Compound  Space group  System  observed  Method  Remark  Result
PdLaGeN  P4/nmm  (100) surface plane, 5.9 Å film  -  HSE  -  work function 2.97 eV
Al3MnY3Ge2  P-62m  -  -  TM  -  net magnetic moment 0.20 μB/atom
Al4RhPt3  Im-3m  -  -  GGA-PBEsol  -  density of states within about 0.4 eV of the Fermi level 0.452 states/eV per atom; highest zone-centre vibration of the computed cell 299.7 cm⁻¹
Nb2MoZn  P4/mmm  (110) surface, 6.9 Å film  -  rev-vdW-DF2  -  theoretical band gap 0.00 eV
Pt4Ta  C2/m  neutral interstitial N atom, 30-atom cell, Pt-rich  -  LDA  doubtful: it includes the strain energy of another functional's geometry  formation energy 0.05 eV
MoW3S7Se  Pm  -  -  mBEEF  -  theoretical widest gap near the Fermi level 1.002 eV; theoretical gap between filled and empty levels 1.002 eV
Na2RbAs  Pmmn  -  -  GGA-PBEsol  -  volume 31.2 Å³/atom
Co2PrB2  I4/mmm  -  saturation moment per atom 0.6 μB  GGA-PBEsol  -  net magnetic moment 0.36 μB/atom